Simulation summary

Al₁₂Ru (001) (space group No. 204) (7.5 Å film) was studied in HSE06, where its DOS within ~0.2 eV of EF equals 0.327 states/eV per atom.
Within TM, a film with its surfaces parallel to the (001) planes of GeS₂Sc₃ (about 11 Å thick ({110} on the underlying cubic axes), with Y for the outermost Sc) is found to have a DOS within ~0.2 eV of EF of 0.429 states/eV per atom.
A (0001) film of TaCo2Ni (about 12 Å thick (on the ordered crystal's own axes), with Ir for the outermost Co) was studied in r2SCAN, where its DOS within ~0.2 eV of EF equals 0.676 states/eV per atom, its spin polarization P close to the Fermi level equals -22.99 % and its largest on-site spin moment equals 0.732 μB.
C₂In₂TaTi₃ (112̄0) (space group No. 156) (7.8 Å film) was studied in HSE06, where its DOS within ~0.2 eV of EF equals 0.419 states/eV per atom.
Within LDA, HfNb₂Si₂ (100) (space group No. 127) (10.2 Å film) is found to have a DOS within ~0.2 eV of EF of 0.809 states/eV per atom.
Within r2SCAN+D3(BJ)-ATM, Ba₃LaO₄ (010) (space group No. 12) (9.4 Å film) is found to have a DOS within ~0.2 eV of EF of 0.337 states/eV per atom.
Within PBEsol, the (11-20) surface of Ru2Rh2Co3 (space group R3m) (3.9 Å film) is found to have a DOS within ~0.2 eV of EF of 1.547 states/eV per atom, a spin polarization P close to the Fermi level of -26.26 % and a largest on-site spin moment of 1.962 μB.
CoHf₂Si₂ (010) (space group No. 12) (7.7 Å film) was studied in EV93, where its DOS within ~0.2 eV of EF equals 0.791 states/eV per atom.
Within optB86b-vdW, CrIr₅ (101̄0) (space group No. 189) (16.2 Å film) is found to have a DOS within ~0.2 eV of EF of 1.126 states/eV per atom.
The (110) surface of Mn3Co5Ni2 (space group P4/mmm) (3.4 Å film) was studied in r2SCAN (remark: not the ground state), where its DOS within ~0.2 eV of EF equals 0.610 states/eV per atom, its spin polarization P close to the Fermi level equals -63.75 % and its largest on-site spin moment equals 3.964 μB.
AgBaPdSr (110) (space group No. 216) (16.2 Å film) was studied in LDA, where its DOS within ~0.2 eV of EF equals 0.670 states/eV per atom.
A freestanding sheet of MoReS₃Te (space group No. 6) (5 layers) was studied in rVV10 (remark: doubtful: the cells may differ in a second way, such as a distortion that only some of them made, so their differences needn't come from the stated change), where its DOS within ~0.2 eV of EF equals 0.651 states/eV per atom.
Within PBEsol, a (010) film of Ta5Ru (about 14 Å thick ({110} on the underlying cubic axes), with Hf for the outermost Ta) is found to have a DOS within ~0.2 eV of EF of 1.196 states/eV per atom.
A film with its surfaces parallel to the (100) planes of chromium monoboride (about 9 Å thick, with Ta for the outermost Cr) was studied in PBEsol, where its DOS within ~0.2 eV of EF equals 0.692 states/eV per atom.
La₅SiTe₄ (100) (space group No. 87) (10.0 Å film) was studied in r2SCAN+SOC (remark: doubtful), where its DOS within ~0.2 eV of EF equals 0.498 states/eV per atom.
Within HSE12s, TiW₂ (001) (space group No. 139) (9.5 Å film) is found to have a DOS within ~0.2 eV of EF of 1.170 states/eV per atom.
BaLa₂Se₃ (101̄0) (space group No. 164) (7.5 Å film) was studied in AM05, where its DOS within ~0.2 eV of EF equals 1.062 states/eV per atom.
Pt₂Te (space group No. 194) was studied in r2SCAN, where its DOS within ~0.2 eV of EF equals 0.462 states/eV per atom.
AlRh₈ (110) (space group No. 139) (17.0 Å film) was studied in r2SCAN+D3(BJ), where its DOS within ~0.2 eV of EF equals 1.405 states/eV per atom.
The (010) surface of Nb5TiC6 (space group C2/m) (4.7 Å film) was studied in r2SCAN, where its DOS within ~0.2 eV of EF equals 0.577 states/eV per atom.
Within LDA (VWN), Mg₄Zn₅Zr (110) (space group No. 123) (9.1 Å film) is found to have a DOS within ~0.2 eV of EF of 0.470 states/eV per atom.
Within v2-sregTM, a film with its surfaces parallel to the (100) planes of NbPd (about 9 Å thick (on the ordered crystal's own axes), with Hf for the outermost Nb) is found to have a DOS within ~0.2 eV of EF of 0.684 states/eV per atom.
Within HSE06, P₃Pd₄Sr₂ (100) (space group No. 119) (8.4 Å film) is found to have a DOS within ~0.2 eV of EF of 0.366 states/eV per atom.
AlCaZn (100) (space group No. 44) (6.8 Å film) was studied in r2SCAN, where its DOS within ~0.2 eV of EF equals 0.637 states/eV per atom.